r2SCAN meta-GGA gives AlSbTeZn (R3m) a net magnetization of 0.00 μB per atom.
r2SCAN meta-GGA gives Lu4N2S3 (C2/m) a net magnetization of 0.00 μB per atom.